Calculated properties

potassium magnesium nickel chloride (KMgNiCl6) in C2 by r2SCAN+U+rVV10 => DOS effective mass md* of the conduction band 12 m₀, electron effective density of states (Nc) at 300 K 1e+21 cm^-3, energy distance to the next-lowest conduction band with the same spin orientation 1.79 eV, hole effective mass 18 m₀, DOS effective mass m*_DOS (holes) 15 m₀, effective density of states in the valence band at 300 K 1.4e+21 cm^-3
Al2GeO4F2 in Pnma by r²SCAN => DOS effective mass md* of the conduction band 0.46 m₀, electron effective density of states (Nc) at 300 K 7.7e+18 cm^-3, energy separation between the two lowest conduction bands 1.44 eV, hole effective mass 2.5 m₀, DOS effective mass m*_DOS (holes) 2.9 m₀, effective density of states in the valence band at 300 K 1.2e+20 cm^-3
europium zinc hydride (EuZnH4) in Pnma by r²SCAN => DOS effective mass md* of the conduction band 1.4 m₀, electron effective density of states (Nc) at 300 K 4.1e+19 cm^-3, energy distance to the next-lowest conduction band with the same spin orientation 0.00 eV, energy of the opposite-spin conduction band minimum above the CBM 0.22 eV, hole effective mass 13 m₀, DOS effective mass m*_DOS (holes) 15 m₀
francium potassium platinum oxide (FrK2PtO2) in Pnnm by r²SCAN => DOS effective mass md* of the conduction band 3.8 m₀, electron effective density of states (Nc) at 300 K 1.8e+20 cm^-3, energy distance to the next-lowest conduction band with the same spin orientation 0.00 eV, energy of the opposite-spin conduction band minimum above the CBM 1.18 eV, hole effective mass 13 m₀, DOS effective mass m*_DOS (holes) 12 m₀